First-principles data

HSE gives Sb substituting for Te (next to 3 Hg and 1 Zn) in Hg2Zn2S3Te (Pm) (1 in 4) (remark: doubtful: the k-mesh, or the interpolation on it, may be too coarse) a net spin moment of the cell of 0.000 μB and a largest spin moment on one atom of 0.000 μB. HSE predicts that a lead atom occupying a silver lattice site (site 2 of 3) in Ag2Cu (#164) (1 of 24 replaced) (remark: doubtful) has a substitution energy of 0.43 eV. r²SCAN gives Pd6Sn2P (#157) a lattice constant a of 6.976 Å and a lattice constant c of 3.433 Å. GGA-PBEsol gives the (100) surface of MgB2S4 (I4/m) (13.5 Å film) an electron affinity of 3.94 eV. HSE gives the (11-20) surface of Pt2AuZn7 (P3m1) (6.4 Å film) a work function of 4.42 eV. HSE predicts that the (10-10) surface of CaMgAu2 (R-3m) (9.4 Å film) has a calculated band gap of 0.00 eV. OFR2 gives a (101) film of Ir3Si (approximately 11 Å thick) a density of states within about 0.2 eV of the Fermi level of 0.766 states/eV per atom. HISS predicts that a sheet of Sb2SSeTe (#12) (N = 3 layers) has a calculated band gap of 0.50 eV.